1. ZnSnN₂ (P6̄m2, #187), neutral tin self-interstitial (Snᵢ), 32-atom cell: PBE density of states N(E) averaged over approximately EF ± 0.4 eV 0.088 states/eV per atom
2. gray As: r2SCAN density of states N(E) averaged over approximately EF ± 0.4 eV 0.112 states/eV per atom
3. NbSSe (P6̄m2, #187): PBE+D3(BJ) (remark: doubtful) density of states N(E) averaged over approximately EF ± 0.4 eV 0.702 states/eV per atom
4. Ti7NbN8 (C2/m), neutral N vacancy (site 3 of 4), 32-atom cell: optB88-vdW density of states N(E) averaged over approximately EF ± 0.4 eV 0.424 states/eV per atom